amorphous SiO2 bearing 4.1 OH groups per square nanometer, O atom (in a molecule with no bond to the surface; bonded to H and C; donating an H bond to O) of intact adsorbed hexafluoroacetylacetone (enol), coverage 0.69 per nm²
functional: r2SCAN+rVV10
remark: one small patch, and a learned potential made the glass; the surface is metastable, as it has a lower form
d_O-H: 1.00 Å
d_O-C: 1.30 Å
H···O distance of the donated hydrogen bond: 1.68 Å
height z (z = 0 at the top heavy atom of the adsorbate-free surface): 1.5 Å